Computed values

Crystal, Theory, Valence offset (film less substrate) [eV], Conduction offset (film less substrate) [eV]
monoclinic Ba2TiO4(10-1)/monoclinic ZrS3(001) stack, r2SCAN+rVV10 with HSE06 band edges, 0.13, 3.93